ωB97M-V/SMD//B3LYP-D4 with no outer waters gives aqueous [Zr(C5H7O2)(OH)3(H2O)] (distorted octahedral, singlet, ligand bound by 2 carbonyl O; ligand, in any protonation state: acetylacetonate) a lowest Wiberg bond order from Zr to the ligand's carbonyl O of 0.43, a highest Wiberg bond order from Zr to the ligand's carbonyl O of 0.44, a minimum Zr–OH Wiberg bond order of 0.83, a maximum Zr–OH Wiberg bond index of 0.85 and a Wiberg bond index for Zr–O(aqua) of 0.26.